{"formula": "Ca₂InPd₅", "sg": "I4/mmm, No. 139", "xc": "r2SCAN", "nearest-neighbour Ca–Pd distance [Å]": 2.88, "nearest-neighbour Pd–In distance [Å]": 2.88, "nearest-neighbour spacing d(Pd–Pd) [Å]": 2.88}
{"formula": "Au₂BiIn", "sg": "R-3m, No. 166", "xc": "r2SCAN", "bare Drude plasma energy [eV]": 8.63, "smallest principal Drude plasma energy ħω_p [eV]": 8.31, "energy of the lowest plasmon mode [eV]": 9.83, "localised surface plasmon Q factor (−ε_1/ε_2) for 633 nm light": 1.5, "solar absorptance of an opaque sample [%]": 17, "daylight transmittance of a 10 nm film [%]": 21}
{"formula": "Y4InSn3", "sg": "Pmm2", "xc": "r2SCAN", "partial DOS of Y 4d states at E_F per eV and Y atom": 0.85, "partial DOS of In 5s states at E_F per eV and In atom": 0.011, "partial DOS of In 5p states at E_F per eV and In atom": 0.33, "partial DOS of Sn 5s states at E_F per eV and Sn atom": 0.006, "partial DOS of Sn 5p states at E_F per eV and Sn atom": 0.22}
{"formula": "Ca₂In₅Zn", "sg": "I4/mmm, No. 139", "xc": "r2SCAN", "optical dielectric constant (real part, 633 nm)": -28, "optical dielectric constant (imaginary part, 633 nm)": 16}
{"formula": "AuKSe₂", "sg": "P4/mbm, No. 127", "xc": "r²SCAN + SOC", "VB spin splitting [meV]": 0.00, "α (VB spin splitting) [eV Å]": 0.00, "spin splitting Δ_CB [meV]": 0.00, "conduction-band spin-splitting constant α [eV Å]": 0.00}
{"formula": "F₁₁Mn₂Pa", "sg": "C2/c, No. 15", "xc": "r²SCAN+U", "principal EFG component V_zz at the Mn site [×10²¹ V/m²]": 4.27, "η of the EFG at Mn": 0.44, "unsigned quadrupole coupling constant (QCC) of Mn [MHz]": 34.1, "maximum manganese nuclear quadrupole resonance (NQR) frequency [MHz]": 9.87}
{"formula": "CaGe₂Mn₃", "sg": "P6₃/mmc, No. 194", "xc": "r2SCAN", "interband ε_2 at 0.5 eV": 30, "interband ε_2 at 0.75 eV": 16, "interband ε_2 at 1 eV": 16, "interband ε_2 at 1.25 eV": 16, "interband ε_2 at 1.5 eV": 14, "interband ε_2 at 2 eV": 12}
{"formula": "MgPd₄SnZn₂", "sg": "P4/mmm, No. 123", "xc": "r2SCAN", "average Mg Bader charge [e]": 1.60, "average Pd Bader charge [e]": -0.77, "average Zn Bader charge [e]": 0.39, "average Sn Bader charge [e]": 0.68}